compound & space group & system & functional & remark & result \\
\hline
V₂AlC (vanadium aluminium carbide) & P6₃/mmc, hexagonal & vacancy-mediated Cr diffusion, on Al's site, paired with a vacancy of Al & DFT (r2SCAN) & - & magnetic moment of the chromium atom in the minimum-energy configuration 2.87 μ_B; defect relaxation volume in the ground state 0.0 Å^3; nearest chromium-vanadium separation in the lowest-energy state 2.72 Å; nearest chromium-aluminum separation in the lowest-energy state 2.83 Å \\
the reaction AlH(CH3)2Cl* + RuCl3* → Al(CH3)2Cl* + RuHCl3* on Al/Ru-terminated RuAl(110) & - & - & r2SCAN+rVV10//rev-vdW-DF2 & this method puts whole depositions too far uphill; the slab's lower magnetic state isn't used & reaction energy with each species adsorbed separately -0.58 eV \\
bare, unpassivated NiSi(010) (space group No. 62, Pnma setting, b shortest) & - & surface Ni atom (bonded to 6 Si, and to Ti of the adsorbate; 1.3 Å below the adsorbate-free surface's top heavy atom; one of 2 alike) beside reacted TiI4 (split into I2Ti (on Ni and Si), I (on Si) and I (on Ni)), coverage 0.89 per nm² & r2SCAN ΔSCF on r2SCAN+rVV10 geometries & its lab check passed, but had no case like this; the thin slab distorts; the surface is metastable, as it has a lower form; its calibration, in a metal, may not carry over; other products may be lower & Ni 2p3/2 binding energy (referenced to the Fermi level, calibrated to one measured line) 853.21 eV \\
monoclinic zirconium oxide & - & Al–Cl complex (Al_Zr–Cl_O), charge 0, on the O site with 3 Zr at 2.05 to 2.16 Å, atom: Al with 5 O at 1.81 to 2.03 Å and 1 Cl at 2.30 Å, part of the defect & DFT (r2SCAN) & - & net Bader charge on Al in the ground state 2.50 e \\
α-aluminium oxide & - & C–Hf complex (C_Al–Hf_Al), charge +1, spin 1/2, about C3 symmetry, nucleus: O with 2 Al at 1.77 to 1.80 Å and 1 Hf at 1.99 Å, 2.65 Å from the atom with the most spin, mean of 3 alike & r2SCAN on HSE06 geometries & this charge is never the stable one & ¹⁷O C_Q -2.86 MHz; Voronoi atomic spin population ρ 0.020 electrons \\
polar o-phase (Pca21) Hf₀.₅Zr₀.₅O₂ (111) layer between two grounded Ir (111) contacts & - & 6 cation planes thick, ordered alloy, fcc Ir strained to fit the film, abrupt single-domain model, polarization counted from cubic fluorite, with 1/2 O removed for each outermost cation at its top interface & r2SCAN+rVV10 & not checked against measurements & difference in average electron barrier height of the two interfaces (polarization up minus down) -0.11 eV; ΔE (P_up state minus P_down state) 0.03 J m-2; voltage on the top electrode that equalizes the depths of the two ferroelectric wells, to first order -0.05 V \\
a-InGaZnO₄ (6.9 OH/nm²) & - & band of the O-H stretch of hydrogen-bonded OH bonded to two Zn (the higher in wavenumber of 2 such; one mode per cell) at the reacting site after the step O-MoO2Cl* + H2O → O-MoO2(OH)* + HCl (earlier: MoO2Cl2 binds at O-H and loses Cl as HCl), 1.2 nm² cell & r2SCAN+rVV10 & such values missed their lab check in r2SCAN+rVV10; one small patch, and a learned potential made the glass; the product may have lower forms & ν̃_harm 3730 cm-1; harmonic frequency with H replaced by D 2717 cm-1 \\
reaction Mo(N(CH₃)₂)4* → Mo(CH₃NCH₂)(N(CH₃)₂)3* + H* on Mo(321) precovered with 5.4 CH₃ per nm² & - & 1.67 nm² cell & rev-vdW-DF2 & the layer rearranges into a higher form than its reference, and a lower one may exist; the search may have missed a lower arrangement of the layer & C-H separation at the saddle point for the dissociating bond 1.51 Å; abs(ν_imag) at the TS, rigid slab 738 cm-1; net Bader charge of the adsorbate at the transition state -0.92 e; ZPE(TS) − ZPE(reactant state) -0.20 eV \\
gas-phase ion-pair formation e⁻ + BCpMe2 → BMe2⁺ + Cp⁻ + e⁻ & - & - & PBE0-D3(BJ)//ωB97X-D3(BJ) & not checked against measurements & thermodynamic threshold energy at 0 K 7.88 eV \\
zircon-type hafnium orthosilicate & - & B–P complex (B_Si–P_Si), charge 0, Cs symmetry, local vibrational mode: the 2nd highest of 6, mostly of atoms other than the defect's P and B, in a phonon gap & DFT (r2SCAN) & its lab check passed, but had no case like this & ν_harm 853 cm-1 \\
amorphous ternary oxide containing indium and gallium in a mole ratio of 2 to 1 & - & O atom (neighbours Ga at 1.88 Å (which has 5 O), Ga at 1.98 Å (6 O), In at 2.18 Å (5 O), In at 2.50 Å (4 O); 2.75 Å from the defect) at an O vacancy (charge 0; the missing O was bonded to 4 In; nearest metals In at 1.6 Å, In at 2.2 Å, In at 2.2 Å, In at 2.6 Å and In at 3.6 Å) & r2SCAN with half a core hole & such values missed their lab check; a learned potential made the glass & O K-edge absorption onset shift relative to the same atom without the defect -0.86 eV; O K-edge XANES centroid shift (same atom, with defect minus without) -0.49 eV \\
4H-SiC & P63mc & vanadium (V, which isn't a vacancy) on Si's site next to a vacancy of Si, 4H polytype, charge -2, spin 1/2, on the hexagonal site of Si and the quasi-cubic site of Si, about C1 symmetry, nucleus: V with 4 C at 1.77 to 2.08 Å, part of the defect, 4.38 Å from the atom with the most spin & hybrid DFT (HSE06) & not checked against measurements; the ground state is unsure & ⁵¹V nuclear quadrupole coupling constant (NQCC) 8.62 MHz; asymmetry parameter η 0.47 \\
hexagonal La2O3 & P-3m1 & Cr on La's site, charge -2, spin 5/2, about C1 symmetry, nucleus: Cr with 2 O at 2.03 Å, part of the defect and with the most spin & hybrid DFT (HSE06) & transition-metal guests' couplings missed their lab check; this charge is never the stable one; the ground state is unsure; the orbital term is left out, and may be large & ⁵³Cr isotropic hyperfine parameter a -19.1 MHz; ⁵³Cr dipolar hyperfine coupling A_dip (A∥ = A_iso + 2A_dip) -0.89 MHz \\
amorphous HfO2 with 6.7 OH per nm², then modified (added HCl: 0.8 per nm²) & - & recoil ejection of HfCl from the surface, kick along the outward normal to the group HfCl as a whole, which has 6 Hf-O bonds to the surface and whose Hf lies 3.26 Å below the highest atom, 1.19 nm² cell at 0 K, one trajectory after a recoil of 20.41 eV, the departing fragment being the kicked atoms with any ligands that hung on them, less any that have broken away & r2SCAN molecular dynamics & may be off, as the trajectory didn't conserve energy well; a learned potential made the glass & out-of-plane kinetic energy of the departing fragment at 13.3 fs 17.71 eV; out-of-plane kinetic energy of the departing fragment at 25.3 fs 13.91 eV; out-of-plane kinetic energy of the departing fragment at 41.8 fs 9.69 eV; out-of-plane kinetic energy of the departing fragment at 59.8 fs 7.02 eV; out-of-plane kinetic energy of the departing fragment at 79.3 fs 6.55 eV; out-of-plane kinetic energy of the departing fragment at 101.8 fs 4.68 eV \\
bilayer of GaSe-type Ga2SSe (S-Ga-Ga-Se from the bottom) on GaSe in AbbA CbbC stacking & - & sites lettered from the bottom, anions in capitals, strained to a common lattice & HSE06 on r2SCAN+rVV10 geometries & not checked against measurements & theoretical bandgap energy 2.46 eV \\
an extra C atom in amorphous Mo2C & - & mean over cells, without zero-point energy & RPBE on rescaled r2SCAN geometries & not checked against measurements; a most stable site has a host atom moved to another place, and a lower one may have been missed; exchange with the host's own atoms wasn't searched, and may be easier; for H in metallic glasses such barriers are mostly above the measured ones; a learned potential made the glass & activation energy for diffusion 2.51 eV \\
ZrO₂ (polar orthorhombic, No. 29) doped with La and Mo on 6.25% and 3.12% of the cation sites respectively & - & stress-free, one quasi-random Zr29La2MoO64 cell, uniform polarization reversal with oxygen crossing the cation planes, through Pbcm & DFT (r2SCAN) & the same calculation in r2SCAN+rVV10 missed its lab check; real films switch at far lower fields & intrinsic coercive field from the maximum slope of the switching path, forward 14.2 MV/cm; ideal coercive field from the steepest point of the switching energy profile, backward 14.1 MV/cm \\
Si(100)-(2×1), with one H on each dimer atom & - & band of the bend of CH bonded to two C and Ru (mixed with the C-C stretch of CH bonded to two C and Ru; wag of CH2 bonded to two C; the highest in wavenumber of 5 such; one mode per cell) at the reacting site after the step Si-H* + Ru(EtCp)(dmpd) → Si-Ru(EtCp)* + Hdmpd (dmpd = 2,4-dimethylpentadienyl), 1.2 nm² cell & rev-vdW-DF2 & the product may have lower forms & ν̃_harm 1294 cm-1 \\
reaction Rh(cod)(Cp)* + O* → Rh(cyclo[CCHCHCHCH])(cod)* + OH* on Rh(211) precovered with 7.9 O per nm² & - & 1.78 nm² cell, cod: 1,5-cyclooctadiene & optB88-vdW//rev-vdW-DF2 & the same calculation in rev-vdW-DF2 missed its lab check on clean surfaces' barriers; the layer rearranges into a higher form than its reference, and a lower one may exist; the clean surface's cell may differ in width & TS energy shift, covered minus clean surface, gas-referenced 2.55 eV \\
SiO₂/Si₀.₅Ge₀.₅(001) strained to Si & - & O atom (bonded to 2 Si at 1.62 to 1.64 Å with an angle of 132°; 3.1 Å from the defect's centre; 2.9 Å into the amorphous SiO2 from the interface) at an O vacancy (charge 0; 0.2 Å into the Si0.5Ge0.5 from the interface) in a stack & PBEsol ΔSCF on HSE06 geometries & atoms' shifts narrowly missed their lab check; one small model of the interface; the alloy is an ordered stand-in & ΔBE (O 1s, same atom, with defect minus without) 0.02 eV; initial-state contribution to the O 1s core-level shift relative to the same atom without the defect 0.10 eV; final-state term of ΔE_B(O 1s) relative to the same atom in the defect-free model -0.08 eV \\
single Bi atom adsorbed at an A-type, square-microfaceted step of Re(0001) & - & - & transition-state theory on RPBE with r2SCAN+rVV10's prefactor & the same calculation in r2SCAN+rVV10 missed its lab check on barriers; only a scale, as the barrier is under 3 kT & terrace hopping rate per path at 25 °C 1.4e+11 s⁻¹; terrace hopping rate per path at 100 °C 1.9e+11 s⁻¹; terrace hopping rate per path at 250 °C 2.8e+11 s⁻¹; terrace hopping rate per path at 400 °C 3.5e+11 s⁻¹ \\
Ta_Ti-doped cubic SrTiO₃ (Pm-3m) at 3.7% Ti-site occupancy (6.2×10^20 cm^-3) & - & periodic array of neutral dopants, at the undoped r2SCAN lattice, no spin-orbit coupling & TASK on r2SCAN geometries & not checked against measurements; forms that distort the whole host were lower & E_F relative to the CB edge (undoped host, rigid bands, equal number of added electrons) 0.102 eV; DOS at the Fermi level in the rigid-band approximation (undoped host, same electron density) 1e+22 per eV per cm³ \\
zinc on the silicon site near the interface of a-SiO₂ on a-InGaZnO₄ & - & 2.3 Å into the amorphous SiO2 from interface 1, at a site bonded to 4 O & hybrid DFT (HSE06) & one site in one model; includes a wider rearrangement of the stack; involves a charge at which the stack's own anions bond to each other; not converged with the cell's size; this method missed its lab check; includes rebonding & unrelaxed trap level (+1 → 0, initial-state geometry) above the valence band top of amorphous InGaZnO₄ 3.23 eV; relaxation energy after the vertical transition from charge +1 to 0 1.84 eV; unrelaxed trap level (0 → +1, initial-state geometry) above the valence band top of amorphous InGaZnO₄ -0.06 eV; relaxation energy after the vertical transition from charge 0 to +1 1.46 eV; mass-weighted displacement ΔQ between charge states +1 and 0 15.0 amu^½ Å \\
WSe₂ (tungsten(IV) selenide) & - & recoil event initiated on the tungsten sublattice, 2H polytype, bonded to 6 Se, 150-atom cell at 0 K, at r2SCAN+rVV10's lattice, kicked along [0.69 0.31 -1 -0.51], 31° from pointing at a bonded neighbour, on a line that passes 1.3 Å from the Se atom 2.2 Å ahead & r2SCAN molecular dynamics & not checked against measurements & excess energy of the relaxed damaged cell over the undamaged cell following a recoil of 27.1 eV 9.30 eV; excess energy of the relaxed damaged cell over the undamaged cell following a recoil of 29.7 eV 9.31 eV \\
clean (111) surface of Pt & - & reaction CoCp(CO)2 → Co(C5H5)(CO)* + CO* (dissociative adsorption), 1.07 nm² cell & rev-vdW-DF2//r2SCAN+rVV10 & not checked against measurements; its electronic state is in doubt & E_ads before reaction (negative = bound) -2.65 eV \\
capacitor at V = 0 (film: wurtzite Al₀.₆₇Sc₀.₃₃N (0001), both electrodes: TiN (111) with Ti termination) & - & 8 cation planes thick, ordered alloy with zigzag chains of the rarer cation, rock-salt TiN strained to fit the film, single domain, with 1/3 O added for each outermost cation at its top interface, polarized toward the top interface & r2SCAN+rVV10 & not checked against measurements & mean bulk cation–anion polar displacement along the out-of-plane direction 0.50 Å \\
H at an interstitial site in amorphous In-Hf-Zn oxide (In:Hf:Zn = 3:1:2 at. ratio) & - & - & HSE06 + transition-state theory with r2SCAN prefactors & a learned potential made the glass; the activation energy is too high, to judge by measurements on In-Ga-Zn oxides & σ(E_a) of the defect diffusivity across samples, q = +1, T = 100–400 °C 0.20 eV \\
dissociation of adsorbed CH₃CHCH₂ into adsorbed CH₃CCH₂ and H on the Si/Ti-terminated Ti₅Si₃(0001) surface & - & - & RPBE//rev-vdW-DF2 & the program warned about an electronic state & forward activation barrier from the adsorbed reactant 0.90 eV; E_TS − E(gas-phase reactant) 0.04 eV \\
amorphous Si3N4 with 4.3 NH2 and 4.3 NH per nm² & - & etch step (*N)3Si(NH2) + HF(g) + H2O(g) → (*N)2SiF(NH2) + *NH + H2O(g) (HF breaking the Si-N back bond, with H2O as the proton's relay), at the Si that starts bonded to N at 1.72, N at 1.75, N at 1.77 and N at 1.77 Å, whose 1.77 Å bond breaks, 1.16 nm² cell & transition-state theory on rev-vdW-DF2//r2SCAN+rVV10 & r2SCAN+rVV10 missed its lab check on barriers; a higher saddle may lie on the way; a lower path may exist; a proton is already shared or passed in the adsorbed state; its edge-sharing tetrahedra may be unusually reactive; one patch of a glass that a learned potential made; one site of one small amorphous model; the surface is metastable, as it has a lower form & log10(k/s⁻¹) for barrier crossing from the adsorbed state at 25 °C -19.7; log10(k/s⁻¹) for barrier crossing from the adsorbed state at 250 °C -5.6; log10(k/s⁻¹) for barrier crossing from the adsorbed state at 600 °C 1.9 \\
α-cristobalite SiO2(101) with 4.9 single silanols per nm² & - & reaction O-SiH2(NHtBu)* + NH3 → O-SiH(NH2)(NHtBu)* + H2 (co-reactant's ligand exchange; following O-H* + SiH2(NHtBu)2 → O-SiH2(NHtBu)* + tBuNH2; the grafted Si is bonded to one O of the surface), 1.63 nm² cell & RPBE//r2SCAN+rVV10 & r2SCAN+rVV10 missed its lab check on barriers; a higher saddle may lie on the way & ΔE‡ relative to the adsorbed reactants 1.67 eV; relative energy of the TS (separated reactants = 0) 1.31 eV \\
Y-doped wurtzite AlN with Y on 25% of cation sites, filling adjacent (0001) planes one after another & - & stress-free, Al36Y12N48 cell, lowest unconstrained path found for polarization reversal in 48 formula units & DFT (r2SCAN) & not checked against measurements & ferroelectric switching barrier 36.7 meV per formula unit \\
P21/c monoclinic phase of Hf₀.₅Zr₀.₅O₂ with Al dopants on 6.25% of cation sites and Ta co-dopants on 6.25% & - & clamped to the polar phase's (001) plane at 0% biaxial strain, in its own lowest orientation, one quasi-random Hf14Zr14Al2Ta2O64 cell & DFT (PBEsol) & not checked against measurements & pseudocubic short-axis length 4.996 Å; second-longest pseudocubic lattice parameter 5.243 Å; length of the longest pseudocubic cell edge 5.245 Å \\